DFT results

With r²SCAN, we obtain for a (001) slab of monoclinic N6 Nd1 Pr1 W2 [Pc, No. 7] (remark: may be polar) a surface formation energy of 1.8 J/m2.